Relaxed structures from a DFT study of interstitial H near the interface of HfSiO4 on Si(001)

They can include metastable forms and reference structures, such as a clean host or a free molecule. Learned potentials proposed many of the starting structures, and made any amorphous part.

A periodic cell (H5Hf19O88Si123, charge +1), relaxed in r2SCAN:
235
Lattice="10.8885 0 0 0 10.8885 0 -1.2979 0.0441 32.6726" pbc="T T T"
O 9.359 1.377 0.045
O 1.292 4.065 0.068
O 3.752 6.813 0.159
Si 4.955 5.745 0.474
Si 10.49 0.317 0.624
Si 8.202 2.423 0.587
Si 0.21 5.215 0.562
Si 2.657 7.923 0.629
Si 7.52 8.68 0.708
Si 5.787 10.348 0.698
Si 2.354 2.978 0.75
Si 9.353 4.116 1.766
Si 6.554 6.864 1.82
Si 3.883 9.546 1.845
Si 6.64 1.292 1.918
Si 3.935 4.172 1.944
Si 9.307 9.607 1.905
Si 1.121 1.446 1.997
Si 1.171 6.787 2.02
Si 7.961 5.477 3.122
Si 2.524 0.028 3.219
Si 5.27 2.722 3.214
Si 10.647 8.201 3.24
Si 10.648 2.819 3.3
Si 5.18 8.149 3.273
Si 7.995 0.031 3.36
Si 2.573 5.481 3.371
Si 3.871 1.391 4.588
Si 6.628 4.117 4.551
Si 9.274 6.824 4.569
Si 6.565 9.533 4.622
Si 1.153 9.56 4.585
Si 9.324 1.438 4.67
Si 1.144 4.127 4.661
Si 3.882 6.853 4.713
Si -0.194 0.041 5.965
Si 5.21 0.029 5.965
Si 2.5 2.731 5.975
Si 7.945 2.786 5.987
Si 5.269 5.455 5.969
Si 10.643 5.495 5.966
Si 2.486 8.225 5.999
Si 7.924 8.166 5.966
Si 6.571 1.404 7.311
Si 3.869 4.109 7.307
Si 1.109 6.854 7.323
Si 9.301 9.558 7.29
Si 1.144 1.383 7.358
Si 9.3 4.136 7.354
Si 6.586 6.818 7.365
Si 3.849 9.578 7.358
Si 7.93 0.024 8.646
Si 2.488 5.48 8.645
Si 2.49 0.035 8.732
Si -0.234 2.755 8.7
Si 5.216 2.758 8.672
Si 7.94 5.471 8.734
Si -0.248 8.209 8.673
Si 5.203 8.193 8.704
Si 3.873 1.417 10.046
Si 9.255 1.383 10.03
Si 1.147 4.133 10.03
Si 3.812 6.829 10.047
Si 6.585 9.565 10.043
Si 6.548 4.105 10.07
Si 9.295 6.867 10.058
Si 1.103 9.542 10.058
Si 5.225 0.048 11.393
Si 7.881 2.709 11.42
Si 2.53 2.795 11.386
Si -0.217 5.502 11.379
Si 5.173 5.481 11.41
Si 2.452 8.177 11.43
Si 7.921 8.203 11.428
Si -0.287 10.901 11.378
Si 1.131 1.392 12.622
Si 9.272 4.13 12.659
Si 3.858 9.57 12.716
Si 3.855 4.135 12.829
Si 1.096 6.824 12.83
Si 6.52 6.848 12.766
Si 9.258 9.57 12.808
Si 6.52 1.367 12.853
Si -0.209 2.763 13.916
Si 2.461 0.052 13.995
Si 7.875 5.415 14.037
Si 5.184 8.257 14.142
Si 5.17 2.752 14.238
Si 2.487 5.486 14.202
Si -0.301 8.187 14.175
Si 7.873 10.873 14.219
Si 9.344 1.462 15.291
Si 1.06 4.05 15.404
Si 9.099 6.835 15.438
Si 1.169 9.59 15.402
Si 3.674 1.391 15.501
Si 3.868 6.881 15.549
Si 6.613 4.091 15.559
Si 6.525 9.515 15.688
Si -0.106 0.218 16.619
Si -0.5 5.298 16.581
Si 5.631 5.88 16.71
Si 8.354 2.978 16.767
Si 2.736 8.53 16.816
Si 4.889 10.802 16.83
Si 2.022 2.472 16.874
Si 7.314 7.559 16.869
O 9.365 4.196 17.252
O 0.909 1.303 17.416
O 3.841 9.646 17.54
H 10 10.338 17.616
O 0.324 6.167 17.679
O 5.318 0.85 18.113
O 8.149 2.036 18.057
H 5.269 5.527 18.106
O 2.055 8.209 18.278
O 2.377 3.037 18.35
O 7.584 7.558 18.491
Hf 0.534 7.184 19.298
O 3.085 0.662 19.599
Si 4.717 1.019 19.599
O -0.416 0.47 19.811
O 9.849 8.566 19.761
Hf 3.137 9.429 19.847
Hf 8.743 1.74 19.915
Hf 1.444 2.116 19.898
O 9.744 5.899 19.977
O -0.214 3.255 20.091
O 4.088 7.75 20.131
O 4.253 5.055 20.249
O 7.423 0.4 20.287
O 5.018 2.454 20.253
Hf 8.181 7.299 20.342
O 1.202 9.26 20.299
O 8.221 3.658 20.388
O 1.869 6.281 20.352
O 5.122 10.536 20.447
Si -0.305 9.864 20.472
Si 9.622 4.39 20.659
Si 3.445 6.376 20.747
Si 4.145 3.626 21.007
O 2.605 3.175 21.054
O 7.547 8.999 21.257
Si 6.542 10.355 21.405
O 6.952 6.252 21.652
O 1.293 0.99 21.829
O 3.09 9.791 22.031
O -0.711 9.939 22.038
O 9.191 1.708 22.102
O 9.838 4.697 22.244
O 3.564 6.554 22.333
O 9.219 7.351 22.347
O 4.789 3.898 22.506
O 6.805 0.54 22.645
O 5.666 9.224 22.558
Si 2.574 0.336 22.655
O 3.749 1.375 22.92
Si 7.872 1.67 23.113
Hf -0.301 0.469 23.239
Si 9.569 5.993 23.182
Hf 7.277 8.006 23.169
Hf 6.412 5.09 23.308
Hf 4.053 8.217 23.275
O 7.074 3.041 23.421
O 5.663 6.981 23.903
O 1.721 0.043 24.02
O 8.165 5.849 24.024
O 1.996 7.992 23.978
O -0.002 6.094 24.092
Hf 4.614 2.625 24.198
O 8.777 1.034 24.348
O 7.743 9.126 24.669
Si 1.233 6.805 24.826
O -0.368 10.077 24.888
O 5.513 1.116 25.101
O 3.934 9.269 25.102
O 5.565 4.393 25.193
O 2.376 5.721 25.228
O 3.038 3.163 25.306
Hf 1.53 9.447 25.533
Hf 8.732 10.36 25.758
O 0.712 7.71 26.061
Si 2.502 4.417 26.179
Si 4.427 9.191 26.631
Si 5.736 1 26.675
O 1.03 4.273 26.895
O 7.292 0.592 27.011
O 9.798 1.14 26.958
O 5.605 8.154 27.011
O 1.288 10.703 27.074
Hf 5.616 4.374 27.204
O 5.461 2.448 27.294
O 2.97 8.721 27.252
O 4.809 10.653 27.256
O 8.991 9.241 27.378
O 3.526 4.676 27.452
O 7.541 4.614 27.726
Si 0.243 0.762 27.759
H 2.58 8.83 28.157
O 1.122 2.029 28.379
Si 5.841 7.687 28.581
Hf 8.421 1.04 28.683
Hf 0.539 4.107 28.73
O 5.154 6.217 28.698
O 9.519 3.119 28.881
O 7.44 7.674 28.91
Si 8.545 8.884 28.874
Si 8.541 4.471 28.978
O -0.492 0.218 29.134
O -1.064 5.521 29.073
O 3.625 1.19 29.189
O 5.058 8.746 29.501
O 7.928 10.221 29.543
Si 2.253 1.843 29.631
O 5.149 3.812 29.557
O 7.057 2.007 29.668
Hf 3.633 5.121 29.714
O 1.48 5.789 29.655
O -0.965 8.466 29.72
O 2.124 9.331 29.741
O 2.272 3.459 29.885
Hf 3.841 10.23 29.94
O 7.641 4.439 30.327
Si 6.447 3.308 30.399
Hf -0.108 6.82 30.47
O 1.562 0.885 30.721
Hf 0.414 10.108 30.659
O 4.018 5.375 31.593
O -1.263 6.094 31.825
O 0.662 8.278 31.797
O 4.154 10.63 31.782
O 6.093 3.033 31.944
H 6.566 8.412 31.963
O -0.856 10.661 32.038
H 1.786 2.368 32.328

A periodic cell (H5Hf19O88Si123, charge +1), relaxed in r2SCAN:
235
Lattice="10.8885 0 0 0 10.8885 0 -1.2979 0.0441 32.6726" pbc="T T T"
O 1.212 3.995 0.045
O 9.274 1.42 0.097
O 3.647 6.794 0.103
Si 0.198 5.214 0.514
Si 4.876 5.748 0.453
Si 5.668 10.249 0.484
Si 8.118 2.474 0.611
Si 7.459 8.643 0.629
Si 10.371 0.35 0.687
Si 2.274 2.913 0.717
Si 2.604 7.92 0.689
Si 6.509 1.239 1.781
Si 9.311 4.153 1.754
Si 6.483 6.867 1.802
Si 3.856 9.536 1.844
Si 3.863 4.137 1.891
Si 9.212 9.575 1.881
Si 1.057 1.431 2.028
Si 1.115 6.758 2.03
Si 7.902 5.488 3.107
Si 2.48 0.011 3.217
Si 5.206 2.686 3.154
Si 10.579 8.187 3.223
Si 7.881 0.026 3.288
Si 10.59 2.839 3.296
Si 5.141 8.151 3.275
Si 2.521 5.444 3.355
Si 6.57 4.092 4.506
Si 3.821 1.389 4.574
Si 9.239 1.427 4.614
Si 9.213 6.824 4.565
Si 1.097 9.541 4.566
Si 6.513 9.536 4.618
Si 1.095 4.119 4.668
Si 3.832 6.833 4.688
Si 10.63 0.04 5.924
Si 5.225 5.438 5.942
Si 5.16 0.03 5.957
Si 2.456 2.725 5.971
Si 7.889 2.777 5.958
Si 10.594 5.498 5.959
Si 2.438 8.208 5.98
Si 7.878 8.174 5.962
Si 1.089 1.373 7.334
Si 6.527 1.402 7.301
Si 3.83 4.105 7.298
Si 9.252 4.127 7.332
Si 1.066 6.85 7.318
Si 6.541 6.81 7.345
Si 3.801 9.569 7.34
Si 9.261 9.561 7.28
Si 7.894 0.027 8.638
Si 2.453 5.479 8.637
Si 2.445 0.031 8.713
Si -0.274 2.753 8.683
Si 5.18 2.759 8.666
Si 7.903 5.47 8.718
Si -0.282 8.214 8.666
Si 5.164 8.189 8.688
Si 3.834 1.414 10.032
Si 9.224 1.385 10.023
Si 1.113 4.129 10.019
Si 3.78 6.83 10.04
Si 9.262 6.865 10.046
Si 6.551 9.562 10.031
Si 6.518 4.106 10.063
Si 1.072 9.543 10.054
Si -0.31 0.021 11.374
Si 5.195 0.051 11.382
Si 7.857 2.715 11.415
Si 2.501 2.797 11.382
Si -0.244 5.504 11.37
Si 5.149 5.486 11.404
Si 2.429 8.182 11.426
Si 7.896 8.206 11.42
Si 1.109 1.397 12.627
Si 9.252 4.132 12.658
Si 3.837 9.574 12.715
Si 6.497 1.371 12.845
Si 3.836 4.139 12.824
Si 1.076 6.825 12.823
Si 6.501 6.849 12.762
Si 9.238 9.576 12.8
Si -0.226 2.773 13.925
Si 2.448 0.061 13.998
Si 7.861 5.421 14.038
Si 5.174 8.265 14.139
Si 5.16 2.764 14.236
Si 2.476 5.495 14.2
Si -0.314 8.195 14.166
Si 7.858 10.883 14.213
Si 9.325 1.47 15.3
Si 1.056 4.06 15.41
Si 9.092 6.845 15.431
Si 1.158 9.592 15.402
Si 3.671 1.4 15.501
Si 3.863 6.891 15.548
Si 6.607 4.098 15.569
Si 6.523 9.517 15.685
Si -0.116 0.223 16.616
Si -0.497 5.323 16.582
Si 5.628 5.894 16.715
Si 8.357 2.995 16.788
Si 2.741 8.547 16.817
Si 4.899 10.815 16.826
Si 2.02 2.476 16.876
Si 7.322 7.566 16.882
O 9.365 4.224 17.251
O 0.909 1.306 17.393
O 3.848 9.665 17.535
H 9.998 10.357 17.631
O 0.321 6.2 17.678
O 5.353 0.849 18.111
O 8.186 2.079 18.101
H 5.258 5.539 18.107
O 2.075 8.229 18.283
O 2.384 3.029 18.356
O 7.623 7.565 18.5
Hf 0.57 7.199 19.306
O 3.139 0.678 19.617
Si 4.772 1.034 19.604
O -0.341 0.494 19.834
O 9.896 8.596 19.773
Hf 8.816 1.771 19.949
Hf 1.5 2.134 19.94
Hf 3.181 9.447 19.859
O 9.798 5.923 20.015
O -0.137 3.294 20.142
O 4.14 7.769 20.108
O 5.078 2.481 20.232
O 7.496 0.428 20.308
O 4.316 5.083 20.254
O 1.924 6.288 20.334
O 1.256 9.267 20.322
Hf 8.231 7.326 20.357
O 8.305 3.682 20.469
Si -0.247 9.884 20.494
O 5.187 10.569 20.471
Si 9.703 4.426 20.727
Si 3.495 6.403 20.739
Si 4.217 3.65 21
O 2.678 3.198 21.073
O 7.58 9.02 21.272
Si 6.606 10.396 21.433
O 7.023 6.264 21.661
O 1.367 0.991 21.87
O 3.15 9.794 22.048
O 9.309 1.709 22.117
O -0.64 9.946 22.061
O 9.958 4.769 22.304
O 3.597 6.601 22.324
O 9.273 7.395 22.363
O 4.874 3.915 22.497
O 5.716 9.271 22.609
Si 2.654 0.338 22.685
O 6.898 0.586 22.662
O 3.825 1.391 22.901
Si 7.989 1.699 23.125
Si 9.639 6.066 23.233
Hf 7.323 8.032 23.188
Hf -0.2 0.455 23.279
Hf 6.52 5.084 23.308
Hf 4.108 8.227 23.309
O 7.267 3.118 23.391
O 5.712 6.994 23.9
O 2.043 8.03 24.016
O 1.843 0.067 24.082
O 8.223 5.911 24.054
Hf 4.59 2.693 24.185
O 0.006 6.226 24.221
O 8.885 1.03 24.354
O 7.827 9.151 24.675
Si 1.319 6.855 24.895
O -0.235 10.065 24.934
O 5.635 1.27 25.023
O 5.602 4.411 25.174
O 2.418 5.701 25.221
O 3.942 9.233 25.182
O 3.025 3.148 25.325
Hf 1.716 9.489 25.651
Hf 8.855 10.353 25.767
Si 2.524 4.416 26.198
O 0.975 7.732 26.22
Si 5.892 1.095 26.583
Si 4.526 9.259 26.696
O 7.439 0.697 26.917
O 1.066 4.286 26.937
O -1.039 1.182 26.956
O 5.659 8.148 27.039
O 5.07 10.716 27.13
Hf 5.68 4.426 27.191
O 1.219 10.606 27.239
O 5.593 2.502 27.286
O 9.034 9.218 27.393
O 3.572 4.655 27.453
O 3.194 9.104 27.588
O 7.601 4.695 27.727
Si 0.223 0.77 27.818
O 1.16 2.01 28.384
Si 5.852 7.675 28.605
Hf 8.411 1.095 28.666
O 5.174 6.2 28.701
H 1.705 8.686 28.704
Hf 0.587 4.082 28.772
O 9.554 3.178 28.882
O 7.449 7.664 28.94
Si 8.514 8.899 28.874
Si 8.602 4.551 28.98
O 3.656 0.995 29.089
O -0.978 5.577 29.076
O -0.567 0.312 29.196
O 5.212 3.811 29.543
O 7.878 10.256 29.474
Si 2.338 1.734 29.57
O 5.074 8.704 29.567
O 7.128 2.055 29.735
Hf 3.677 5.074 29.708
O 1.553 5.722 29.68
O 1.718 8.814 29.673
Hf 3.566 9.948 29.664
O -1.032 8.507 29.794
O 2.369 3.339 29.905
O 7.692 4.511 30.326
Si 6.508 3.369 30.415
Hf 0.023 6.89 30.444
O 1.661 0.605 30.542
Hf 0.202 10.103 30.733
O 4.001 5.383 31.589
O 3.903 10.282 31.58
O -1.122 6.117 31.779
O 6.093 3.14 31.949
H 6.573 8.298 31.924
O 0.577 8.386 31.909
O -0.993 10.768 32.048
H 1.638 2.251 32.271

A periodic cell (H5Hf19O88Si123, net moment 1 μB), relaxed in r2SCAN:
235
Lattice="10.8885 0 0 0 10.8885 0 -1.2979 0.0441 32.6726" pbc="T T T"
O 9.357 1.378 0.056
O 1.289 4.062 0.08
O 3.747 6.813 0.156
Si 4.947 5.745 0.494
Si 10.487 0.319 0.642
Si 8.201 2.423 0.603
Si 0.208 5.213 0.581
Si 2.655 7.92 0.651
Si 7.515 8.679 0.734
Si 5.781 10.345 0.729
Si 2.349 2.975 0.769
Si 9.35 4.116 1.784
Si 6.548 6.861 1.842
Si 6.638 1.294 1.936
Si 3.878 9.541 1.872
Si 9.306 9.608 1.923
Si 1.118 1.444 2.018
Si 3.93 4.171 1.962
Si 1.169 6.785 2.039
Si 7.958 5.476 3.14
Si 2.521 0.027 3.24
Si 5.268 2.723 3.232
Si 10.645 2.819 3.318
Si 5.176 8.144 3.297
Si 10.644 8.201 3.257
Si 7.994 0.032 3.378
Si 2.571 5.479 3.39
Si 3.87 1.391 4.607
Si 6.627 4.116 4.571
Si 9.272 6.824 4.587
Si 6.564 9.532 4.641
Si 1.15 9.559 4.606
Si 9.321 1.439 4.692
Si 1.142 4.126 4.681
Si 3.878 6.85 4.738
Si -0.196 0.041 5.979
Si 5.208 0.029 5.979
Si 2.5 2.729 5.988
Si 7.943 2.786 6.002
Si 5.267 5.453 5.985
Si 10.641 5.497 5.979
Si 2.483 8.224 6.015
Si 7.923 8.165 5.98
Si 6.57 1.403 7.325
Si 3.869 4.107 7.322
Si 1.107 6.854 7.338
Si 9.3 9.558 7.304
Si 1.144 1.383 7.372
Si 9.3 4.137 7.367
Si 6.586 6.817 7.379
Si 3.848 9.579 7.371
Si 2.488 5.479 8.649
Si 2.491 0.035 8.737
Si 7.929 0.024 8.652
Si -0.234 2.755 8.703
Si 5.217 2.757 8.679
Si 7.941 5.472 8.74
Si -0.249 8.209 8.68
Si 5.202 8.192 8.708
Si 9.255 1.383 10.034
Si 1.147 4.133 10.035
Si 6.585 9.564 10.048
Si 3.874 1.416 10.052
Si 6.55 4.105 10.076
Si 3.811 6.829 10.051
Si 9.294 6.868 10.065
Si 1.104 9.541 10.063
Si 5.226 0.047 11.389
Si 7.883 2.709 11.416
Si 2.529 2.794 11.382
Si -0.217 5.502 11.374
Si 5.175 5.483 11.406
Si 2.454 8.177 11.426
Si 7.921 8.203 11.426
Si -0.285 10.902 11.373
Si 1.133 1.391 12.617
Si 9.274 4.13 12.655
Si 3.858 9.57 12.713
Si 6.522 1.367 12.85
Si 3.857 4.135 12.823
Si 1.097 6.825 12.826
Si 6.52 6.85 12.765
Si 9.259 9.572 12.805
Si -0.207 2.763 13.899
Si 2.462 0.053 13.98
Si 7.877 5.416 14.021
Si 5.186 8.261 14.127
Si 5.171 2.752 14.225
Si 2.49 5.487 14.188
Si -0.299 8.19 14.165
Si 7.875 10.875 14.21
Si 9.349 1.466 15.28
Si 1.063 4.048 15.388
Si 9.101 6.835 15.425
Si 1.172 9.597 15.394
Si 3.672 1.39 15.488
Si 6.618 4.091 15.543
Si 3.872 6.884 15.532
Si 6.527 9.512 15.678
Si -0.101 0.227 16.608
Si -0.498 5.294 16.557
Si 8.355 2.982 16.747
Si 5.635 5.88 16.688
Si 7.315 7.556 16.848
Si 2.741 8.529 16.792
Si 4.891 10.803 16.812
Si 2.026 2.476 16.855
O 9.37 4.195 17.244
O 0.912 1.312 17.426
O 3.839 9.649 17.541
H 10.004 10.347 17.606
O 0.323 6.157 17.67
O 8.145 2.05 18.049
O 5.319 0.851 18.102
H 5.269 5.527 18.084
O 2.385 3.042 18.336
O 2.069 8.197 18.264
O 7.585 7.559 18.48
Hf 0.538 7.184 19.273
O 3.087 0.664 19.594
Si 4.719 1.021 19.584
O -0.417 0.476 19.802
O 9.855 8.566 19.75
Hf 3.141 9.427 19.804
Hf 8.743 1.749 19.896
Hf 1.442 2.112 19.861
O 9.743 5.901 19.969
O -0.216 3.255 20.078
O 4.084 7.753 20.148
O 5.019 2.454 20.246
O 4.247 5.058 20.246
O 7.428 0.405 20.277
O 1.862 6.283 20.348
Hf 8.185 7.303 20.32
O 1.21 9.274 20.274
O 8.222 3.662 20.391
O 5.126 10.538 20.433
Si -0.299 9.868 20.455
Si 9.626 4.393 20.649
Si 3.436 6.375 20.747
O 2.601 3.167 21.036
Si 4.138 3.624 20.994
O 7.55 9.001 21.244
Si 6.546 10.359 21.389
O 6.954 6.254 21.644
O 1.289 0.992 21.822
O 3.09 9.794 22.02
O -0.703 9.935 22.023
O 9.193 1.708 22.098
O 9.849 4.701 22.234
O 3.553 6.546 22.336
O 9.219 7.354 22.345
O 4.785 3.898 22.496
O 5.669 9.226 22.546
Si 2.572 0.337 22.641
O 6.806 0.539 22.634
O 3.745 1.377 22.92
Si 7.872 1.67 23.105
Hf -0.301 0.469 23.223
Si 9.57 5.994 23.173
Hf 7.276 8.009 23.153
Hf 6.412 5.095 23.292
Hf 4.047 8.223 23.251
O 7.072 3.042 23.409
O 5.663 6.983 23.886
O 1.722 0.041 24.011
O 8.166 5.839 24.015
O 1.992 7.992 23.971
O -0.005 6.094 24.091
Hf 4.614 2.631 24.187
O 8.773 1.031 24.342
O 7.747 9.122 24.663
Si 1.231 6.807 24.822
O -0.367 10.078 24.88
O 5.53 1.132 25.088
O 3.937 9.259 25.088
O 5.569 4.395 25.191
O 2.371 5.723 25.232
O 3.041 3.168 25.304
Hf 1.53 9.451 25.523
Hf 8.734 10.357 25.752
O 0.71 7.715 26.056
Si 2.505 4.42 26.182
Si 4.428 9.192 26.619
Si 5.743 1.003 26.662
O 1.038 4.271 26.905
O 7.297 0.594 27.006
O 9.801 1.138 26.96
O 5.599 8.151 27.012
O 1.287 10.703 27.068
Hf 5.618 4.373 27.203
O 2.968 8.731 27.241
O 4.814 10.657 27.224
O 5.465 2.448 27.29
O 8.99 9.239 27.378
O 3.534 4.678 27.451
O 7.544 4.617 27.73
Si 0.244 0.757 27.763
H 2.579 8.834 28.147
O 1.125 2.023 28.385
Si 5.833 7.694 28.586
Hf 8.423 1.039 28.683
Hf 0.544 4.104 28.742
O 5.147 6.225 28.712
O 9.522 3.118 28.882
O 7.433 7.679 28.911
Si 8.544 8.882 28.876
Si 8.546 4.471 28.982
O -0.491 0.214 29.137
O -1.057 5.519 29.078
O 3.63 1.172 29.191
O 5.051 8.762 29.497
O 7.928 10.221 29.542
Si 2.261 1.833 29.632
O 5.157 3.812 29.561
O 7.063 2.009 29.667
Hf 3.639 5.117 29.733
O 1.483 5.78 29.668
O -0.972 8.46 29.728
O 2.107 9.308 29.744
O 2.282 3.449 29.888
Hf 3.816 10.22 29.971
O 7.647 4.439 30.33
Si 6.453 3.306 30.408
Hf -0.103 6.819 30.491
O 1.577 0.867 30.72
Hf 0.404 10.101 30.673
O 4.014 5.371 31.607
O -1.258 6.088 31.834
O 0.653 8.28 31.814
O 4.139 10.615 31.808
O 6.098 3.03 31.949
H 6.551 8.417 31.983
O -0.862 10.671 32.043
H 1.773 2.367 32.339

A periodic cell (H5Hf19O88Si123, net moment 1 μB), relaxed in r2SCAN:
235
Lattice="10.8885 0 0 0 10.8885 0 -1.2979 0.0441 32.6726" pbc="T T T"
O 9.269 1.409 0.106
O 1.209 3.985 0.057
O 3.638 6.78 0.101
Si 0.194 5.2 0.537
Si 4.866 5.736 0.471
Si 5.664 10.237 0.507
Si 8.114 2.462 0.629
Si 10.364 0.341 0.707
Si 2.268 2.902 0.739
Si 2.601 7.905 0.708
Si 7.453 8.63 0.652
Si 6.504 1.229 1.799
Si 9.306 4.141 1.772
Si 6.474 6.853 1.821
Si 3.857 4.126 1.911
Si 3.852 9.521 1.862
Si 9.207 9.566 1.901
Si 1.051 1.42 2.048
Si 1.11 6.745 2.049
Si 7.897 5.477 3.123
Si 5.201 2.674 3.17
Si 10.574 8.177 3.239
Si 2.477 10.887 3.232
Si 7.876 0.017 3.306
Si 10.585 2.828 3.314
Si 5.134 8.135 3.293
Si 2.518 5.434 3.373
Si 6.566 4.08 4.522
Si 3.817 1.376 4.591
Si 9.234 1.417 4.634
Si 9.208 6.813 4.582
Si 1.093 9.53 4.583
Si 6.508 9.524 4.635
Si 1.091 4.109 4.686
Si 3.826 6.82 4.711
Si 10.626 0.029 5.933
Si 5.154 0.019 5.968
Si 2.454 2.711 5.98
Si 7.884 2.767 5.971
Si 5.221 5.425 5.953
Si 10.589 5.489 5.968
Si 2.432 8.197 5.992
Si 7.875 8.161 5.972
Si 1.086 1.361 7.344
Si 6.523 1.39 7.312
Si 3.827 4.091 7.308
Si 9.248 4.117 7.342
Si 1.061 6.839 7.329
Si 9.258 9.549 7.29
Si 6.538 6.797 7.354
Si 3.796 9.559 7.351
Si 7.891 0.016 8.639
Si 2.45 5.467 8.636
Si 2.442 0.02 8.715
Si -0.277 2.742 8.683
Si 5.177 2.747 8.669
Si 7.9 5.46 8.72
Si -0.287 8.203 8.668
Si 5.16 8.177 8.688
Si 3.831 1.402 10.035
Si 9.221 1.373 10.023
Si 1.111 4.117 10.02
Si 3.776 6.817 10.04
Si 9.258 6.855 10.049
Si 6.548 9.55 10.031
Si 6.516 4.094 10.065
Si 1.069 9.531 10.056
Si 5.192 0.038 11.375
Si 7.855 2.703 11.409
Si 2.497 2.785 11.374
Si -0.247 5.492 11.363
Si 5.147 5.476 11.397
Si 2.426 8.169 11.419
Si 7.892 8.195 11.415
Si -0.313 10.899 11.367
Si 1.106 1.385 12.62
Si 9.25 4.121 12.652
Si 3.834 9.562 12.709
Si 6.495 1.358 12.839
Si 3.834 4.127 12.816
Si 1.073 6.813 12.816
Si 6.498 6.838 12.758
Si 9.235 9.566 12.795
Si -0.228 2.761 13.91
Si 2.445 0.049 13.984
Si 7.859 5.41 14.023
Si 5.172 8.255 14.124
Si 5.157 2.75 14.223
Si 2.473 5.483 14.186
Si -0.316 8.185 14.155
Si 7.856 10.872 14.205
Si 9.325 1.461 15.29
Si 1.055 4.046 15.396
Si 9.089 6.831 15.419
Si 1.156 9.585 15.394
Si 3.666 1.387 15.49
Si 3.862 6.88 15.532
Si 6.607 4.084 15.554
Si 6.521 9.502 15.676
Si -0.115 0.218 16.608
Si -0.501 5.306 16.562
Si 5.627 5.881 16.695
Si 8.354 2.985 16.773
Si 2.74 8.534 16.796
Si 4.896 10.802 16.811
Si 2.019 2.465 16.862
Si 7.319 7.551 16.866
O 9.365 4.21 17.245
O 0.906 1.3 17.405
O 3.842 9.653 17.538
H 9.996 10.352 17.622
O 0.314 6.178 17.672
O 5.348 0.835 18.104
O 8.18 2.077 18.096
H 5.254 5.526 18.088
O 2.387 3.018 18.346
O 2.081 8.206 18.272
O 7.62 7.55 18.492
Hf 0.569 7.183 19.286
O 3.136 0.663 19.614
Si 4.769 1.02 19.595
O -0.344 0.482 19.829
O 9.897 8.58 19.766
Hf 3.18 9.427 19.822
Hf 8.813 1.762 19.935
Hf 1.494 2.113 19.91
O 9.793 5.909 20.01
O -0.143 3.278 20.133
O 4.134 7.753 20.116
O 5.074 2.464 20.23
O 7.498 0.415 20.303
O 4.305 5.067 20.256
O 1.914 6.274 20.331
Hf 8.229 7.312 20.34
O 1.258 9.261 20.305
O 8.302 3.668 20.473
Si -0.246 9.87 20.483
O 5.187 10.555 20.462
Si 9.702 4.412 20.721
Si 3.484 6.387 20.739
Si 4.205 3.631 20.995
O 2.668 3.174 21.061
O 7.577 9.005 21.263
Si 6.604 10.383 21.422
O 7.02 6.249 21.657
O 1.36 0.975 21.867
O 3.148 9.779 22.042
O 9.308 1.692 22.115
O -0.638 9.927 22.052
O 9.963 4.756 22.298
O 3.584 6.583 22.326
O 9.267 7.38 22.362
O 4.863 3.898 22.495
O 5.715 9.257 22.603
Si 2.648 0.321 22.677
O 6.894 0.569 22.655
O 3.817 1.377 22.905
Si 7.985 1.683 23.12
Si 9.634 6.05 23.227
Hf 7.318 8.018 23.179
Hf -0.204 0.437 23.269
Hf 6.513 5.071 23.299
Hf 4.098 8.218 23.295
O 7.261 3.102 23.385
O 5.707 6.979 23.89
O 8.219 5.887 24.048
O 2.036 8.014 24.016
O 1.84 0.047 24.078
Hf 4.584 2.68 24.183
O -0.003 6.211 24.222
O 8.877 1.012 24.352
O 7.828 9.131 24.672
Si 1.311 6.841 24.894
O -0.239 10.05 24.932
O 5.638 1.261 25.02
O 5.599 4.397 25.176
O 2.407 5.684 25.225
O 3.94 9.213 25.176
O 3.02 3.134 25.327
Hf 1.715 9.475 25.652
Hf 8.852 10.335 25.766
Si 2.519 4.401 26.204
O 0.967 7.719 26.218
Si 5.89 1.08 26.58
Si 4.518 9.243 26.694
O 7.435 0.68 26.919
O 1.064 4.268 26.947
O -1.045 1.167 26.962
O 5.651 8.134 27.041
O 5.063 10.703 27.119
Hf 5.675 4.411 27.195
O 1.21 10.592 27.236
O 5.587 2.485 27.286
O 9.03 9.201 27.396
O 3.57 4.641 27.454
O 3.183 9.093 27.579
O 7.597 4.679 27.732
Si 0.217 0.752 27.826
O 1.154 1.991 28.393
Si 5.845 7.661 28.607
Hf 8.406 1.077 28.671
O 5.168 6.185 28.706
H 1.699 8.677 28.711
Hf 0.583 4.068 28.783
O 9.55 3.161 28.887
O 7.442 7.649 28.939
Si 8.512 8.881 28.878
Si 8.599 4.535 28.986
O 3.649 0.976 29.096
O -0.98 5.559 29.084
O -0.573 0.292 29.202
O 5.21 3.796 29.549
O 7.871 10.238 29.474
Si 2.33 1.715 29.581
O 5.065 8.691 29.564
O 7.124 2.041 29.736
Hf 3.674 5.057 29.726
O 1.549 5.704 29.69
O 1.716 8.802 29.68
Hf 3.558 9.934 29.689
O -1.039 8.488 29.804
O 2.366 3.321 29.911
O 7.688 4.495 30.331
Si 6.505 3.352 30.425
Hf 0.022 6.875 30.468
O 1.654 0.588 30.551
Hf 0.191 10.088 30.753
O 3.993 5.368 31.601
O 3.902 10.267 31.593
O -1.126 6.1 31.791
H 6.564 8.289 31.943
O 0.571 8.374 31.92
O 6.091 3.123 31.957
O -1.005 10.759 32.057
H 1.631 2.244 32.288
